H interstitial near the amorphous SiO2/amorphous InGaZnO4 interface, host a-SiO2, depth from interface 2: 4.1 Å, bonded neighbors: 1 O at q = +1, 1 Si at q = -1 by DFT-HSE06 (remark: one site in one model) -> net spin moment, q = 0 1 μB, IAO-based partial atomic charge on H at total charge 0 0.01 e, peak single-atom spin from Hirshfeld population analysis, on H, in the 0 charge state 0.85 μB
a-Al2O3/a-InGaZnO4 interface with a nearby oxygen vacancy, a-Al2O3 side, 3.1 Å from interface 2, site with 3 Al nearest neighbors by DFT-HSE06 (remark: one site in one model) -> net spin moment, q = 0 0.00 μB, d_min(Al–Al) across the vacancy, q = 0 2.63 Å
O vacancy near the SiO2/4H-SiC(1-100) interface, a-SiO2 side, 4.6 Å from interface 2, site with 2 Si nearest neighbors by DFT-HSE06 (remark: one site in one model) -> net spin moment, q = 0 0.00 μB, d_min(Si–Si) across the vacancy, q = 0 2.97 Å
missing O atom with S added, near the boundary of amorphous HfO2 on amorphous InGaZn4O7, 0.6 Å into the a-InGaZn4O7 from interface 1 by DFT-HSE06 (remark: one site in one model) -> net spin moment, q = +1 1 μB, shortest interatomic distance from the S atom to a bonded neighbour, Ga, charge state +1 2.242 Å, IAO-based partial atomic charge on S at total charge +1 -0.32 e, peak single-atom spin from Hirshfeld population analysis, on S, in the +1 charge state 0.54 μB
N vacancy near the interface, SiO2 on Si3N4, a-Si3N4 side, 5.8 Å from interface 1, site with 3 Si nearest neighbors by DFT-HSE06 (remark: one site in one model) -> net spin moment, q = +3 0.00 μB, d_min(Si–Si) across the vacancy, q = +3 2.36 Å
Al adatom on freestanding monolayer 1T-SnSe2 by DFT-HSE06 (remark: such sites, shapes and spins missed their lab check) -> net spin magnetic moment (q = +2) 1 μB, separation between the Al atom and its closest neighbour, Se, for q = +2 2.35 Å, Bader net charge on aluminum in charge state +2 2.09 e, net spin magnetic moment (q = +1) 0.0 μB, separation between the Al atom and its closest neighbour, Se, for q = +1 2.39 Å, Bader net charge on aluminum in charge state +1 2.12 e
one NO molecule on free-standing monolayer h-BN with a triangular nine-atom hole (six B and three N) whose 9 rim atoms each carry one H, in its physisorption well on the way in by rev-vdW-DF2 on r2SCAN+rVV10 geometries -> total spin moment Ms 1 μB
O vacancy close to the Si(001)/Si4O5N2 interface, a-Si4O5N2 side, 1.3 Å from interface 2, site with 2 Si nearest neighbors by DFT-HSE06 (remark: one site in one model) -> net spin moment, q = +1 1 μB, d_min(Si–Si) across the vacancy, q = +1 3.63 Å, peak single-atom spin from Hirshfeld population analysis, on Si, in the +1 charge state 0.56 μB
V_O with 2 La replacing 2 adjacent Hf near the a-HfO2/a-In2O3 interface, 1.0 Å into the a-HfO2 from interface 1 by DFT-HSE06 (remark: one site in one model) -> net spin moment, q = +1 1 μB, peak single-atom spin from Hirshfeld population analysis, on O, in the +1 charge state 0.60 μB
one Se atom on free-standing monolayer h-BN with a single N vacancy, the relaxed defect's two sides differ, and one is called the upper, where it lands from below by HSE06-D3(BJ) on r2SCAN+rVV10 geometries -> total spin moment Ms 1 μB, computed zone-center energy gap in a periodic sheet of 71 atoms 1.42 eV
an adatom of Cl on free-standing monolayer MoSi2N4 by DFT-HSE06 (remark: such sites, shapes and spins missed their lab check) -> net spin magnetic moment (q = +1) 0.0 μB, separation between the Cl atom and its closest neighbour, Si, for q = +1 2.03 Å, height of the Cl atom above the outermost atomic plane (q = +1) 2.59 Å, Bader net charge on chlorine in charge state +1 -0.76 e, net spin magnetic moment (q = 0) 1 μB, separation between the Cl atom and its closest neighbour, Si, for q = 0 2.05 Å
regular Si-Si bond with added 2 H near the interface of nitrided SiO2 on Si(001), z = 1.2 Å into Si, with z = 0 at interface 1 by DFT-HSE06 (remark: one site in one model) -> net spin moment, q = +2 0.00 μB
F adatom on freestanding monolayer 1T-PtSe2 by DFT-HSE06 (remark: such sites, shapes and spins missed their lab check) -> net spin magnetic moment (q = +1) 0.0 μB, separation between the F atom and its closest neighbour, Se, for q = +1 1.75 Å, height of the F atom above the outermost atomic plane (q = +1) 1.56 Å, Bader net charge on fluorine in charge state +1 -0.60 e, net spin magnetic moment (q = 0) 1 μB, separation between the F atom and its closest neighbour, Se, for q = 0 1.83 Å
Ti on In's site with added H near the interface of amorphous Al2O3 on amorphous In3GaZn2O8, 2.3 Å into the amorphous In3GaZn2O8 from interface 1 by DFT-HSE06 (remark: one site in one model) -> net spin moment, q = +2 0.00 μB
missing O atom with H added, near the boundary of amorphous Al2O3 on amorphous SiO2, 0.6 Å into the a-Al2O3 from interface 1 by DFT-HSE06 (remark: one site in one model; the passivant doesn't stay bonded at the defect; its depth differs with its charge) -> net spin moment, q = +2 1 μB, shortest interatomic distance from the H atom to a bonded neighbour, O, charge state +2 0.970 Å, IAO-based partial atomic charge on H at total charge +2 0.40 e, peak single-atom spin from Hirshfeld population analysis, on Si, in the +2 charge state 0.62 μB
H interstitial near the amorphous HfO2/amorphous In3GaZn2O8 interface, host a-In3GaZn2O8, depth from interface 2: 3.6 Å, bonded neighbors: 1 O at q = +1, 1 In at q = -1 by DFT-HSE06 (remark: one site in one model) -> net spin moment, q = +1 0.00 μB, shortest interatomic distance from the H atom to a bonded neighbour, O, charge state +1 0.969 Å, IAO-based partial atomic charge on H at total charge +1 0.38 e
H_Se in free-standing monolayer 2H-MoSe2 by DFT-HSE06 (remark: such sites, shapes and spins missed their lab check) -> net spin magnetic moment (q = +1) 0.0 μB, separation between the H atom and its closest neighbour, Mo, for q = +1 2.04 Å, Bader net charge on hydrogen in charge state +1 -0.43 e, net spin magnetic moment (q = 0) 1 μB, separation between the H atom and its closest neighbour, Mo, for q = 0 1.91 Å, Bader net charge on hydrogen in charge state 0 -0.40 e
N adatom on freestanding monolayer 1T-SnS2 by DFT-HSE06 (remark: the same atoms are lower as another defect; such sites, shapes and spins missed their lab check) -> net spin magnetic moment (q = +2) 1 μB, separation between the N atom and its closest neighbour, S, for q = +2 1.65 Å, height of the N atom above the outermost atomic plane (q = +2) 1.01 Å, Bader net charge on nitrogen in charge state +2 -1.14 e, separation between the N atom and its closest neighbour, S, for q = +1 1.51 Å, height of the N atom above the outermost atomic plane (q = +1) 0.46 Å
hydrogen interstitial (H_i) in the vicinity of the monolayer MoS2/a-HfO2 interface, host a-HfO2, depth from interface 1: 0.2 Å, bonded neighbors: 1 O at q = +1, 1 Hf at q = -1 by HSE06+D3(BJ) (remark: one site in one model) -> net spin moment, q = -1 0.00 μB, shortest interatomic distance from the H atom to a bonded neighbour, Hf, charge state -1 1.917 Å, IAO-based partial atomic charge on H at total charge -1 -0.38 e
H interstitial near the amorphous Al2O3/amorphous InGa3Zn2O8 interface, host a-Al2O3, depth from interface 2: 5.7 Å, bonded neighbors: 1 O at q = +1, 2 Al at q = -1 by DFT-HSE06 (remark: one site in one model) -> net spin moment, q = +1 0.00 μB, shortest interatomic distance from the H atom to a bonded neighbour, O, charge state +1 0.969 Å, IAO-based partial atomic charge on H at total charge +1 0.40 e
missing O atom with N added, near the boundary of amorphous HfO2 on amorphous InGa3Zn2O8, 2.0 Å into the a-HfO2 from interface 1 by DFT-HSE06 (remark: one site in one model) -> net spin moment, q = +3 0.00 μB, shortest interatomic distance from the N atom to a bonded neighbour, O, charge state +3 1.389 Å, IAO-based partial atomic charge on N at total charge +3 -0.14 e
H interstitial near the Al2O3–Si(001) interface, 0.2 Å into the Si from interface 2, the lower (001) face of Si against Al2O3, bonded to 1 O at charge +1, bonded to 1 Si at charge -1 by DFT-HSE06 (remark: one site in one model; its depth differs with its charge) -> net spin moment, q = +1 0.00 μB, shortest interatomic distance from the H atom to a bonded neighbour, O, charge state +1 0.978 Å, IAO-based partial atomic charge on H at total charge +1 0.37 e
nitrogen vacancy near the Al2O3/GaN(0001) interface, GaN side of interface 2, the N-face (000-1) of GaN facing Al2O3, 6.1 Å in, 4 Ga neighbours by DFT-HSE06 (remark: one site in one model) -> net spin moment, q = +2 1 μB, d_min(Ga–Ga) across the vacancy, q = +2 3.44 Å, peak single-atom spin from Hirshfeld population analysis, on Ga, in the +2 charge state 0.17 μB
Cr_Se in free-standing monolayer 2H-WSe2 by DFT-HSE06 (remark: may be a broken-symmetry spin state; such sites, shapes and spins missed their lab check) -> net spin magnetic moment (q = 0) 4 μB, net spin magnetic moment (q = -1) 3 μB
missing O atom with S added, near the boundary of amorphous Al2O3 on amorphous InGaZn4O7, 0.1 Å into the a-Al2O3 from interface 1 by DFT-HSE06 (remark: one site in one model; the defect moves or rebonds away from this site; its depth differs with its charge) -> net spin moment, q = +3 1 μB, shortest interatomic distance from the S atom to a bonded neighbour, O, charge state +3 1.564 Å, IAO-based partial atomic charge on S at total charge +3 0.27 e, peak single-atom spin from Hirshfeld population analysis, on S, in the +3 charge state 0.46 μB
Hf on Mo's site beside a vacancy of S in free-standing monolayer 2H-MoS2 by DFT-HSE06 (remark: the spin is unsure; may be a broken-symmetry spin state; such sites, shapes and spins missed their lab check) -> net spin magnetic moment (q = +1) 1 μB
As-vacancy defect near the Al2O3–In0.5Ga0.5As(001) (cation-terminated) interface, at a depth of 7.9 Å in In0.5Ga0.5As from interface 2 with Al2O3, bottom In0.5Ga0.5As(001) face with cation termination, site with bonds to 2 Ga and 2 In by DFT-HSE06 (remark: one site in one model) -> net spin moment, q = +3 0.00 μB, d_min(In–In) across the vacancy, q = +3 5.06 Å
a regular Hf atom (as a self-trapping site) near the interface of amorphous HfO2 on amorphous SiO2, 1.7 Å into the amorphous HfO2 from interface 1, at a site bonded to 6 O by DFT-HSE06 (remark: one site in one model) -> net spin moment, q = 0 0.00 μB
an O vacancy with added F near the interface of SiO2 on the polar faces of GaN, 0.7 Å into the amorphous SiO2 from interface 1, the Ga face, (0001), of GaN against SiO2 by DFT-HSE06 (remark: one site in one model) -> net spin moment, q = +1 0.00 μB, shortest interatomic distance from the F atom to a bonded neighbour, Si, charge state +1 1.684 Å, IAO-based partial atomic charge on F at total charge +1 -0.47 e
O interstitial near the amorphous HfO2/amorphous InGaZnO4 interface, 1.8 Å into the amorphous HfO2 from interface 1, bonded to 3 Hf at charge +2, bonded to 1 Ga + 2 Hf + 1 In at charge -2 by DFT-HSE06 (remark: one site in one model; its depth differs with its charge) -> net spin moment, q = -2 0.00 μB, shortest interatomic distance from the O atom to a bonded neighbour, Ga, charge state -2 1.942 Å, IAO-based partial atomic charge on O at total charge -2 -0.82 e
Si dangling bond (backed by two Ge and one Si) with added NH2 near the interface of HfO2/SiO2 on Si0.75Ge0.25(001) strained to Si, 0.6 Å inside Si0.75Ge0.25 from its lower (001) interface with SiO2 (interface 4) by DFT-HSE06 (remark: one site in one model; the passivant also bonds to other atoms) -> net spin moment, q = 0 0.00 μB
N vacancy near the interface of Al0.25Ga0.75N strained in-plane to the GaN(0001) lattice, 0.9 Å inside GaN from its N-polar (000-1) interface with Al0.25Ga0.75N (interface 2), bonded to 1 Al and 3 Ga by DFT-HSE06 (remark: one site in one model) -> net spin moment, q = 0 1 μB, d_min(Ga–Ga) across the vacancy, q = 0 2.89 Å, peak single-atom spin from Hirshfeld population analysis, on Ga, in the 0 charge state 0.20 μB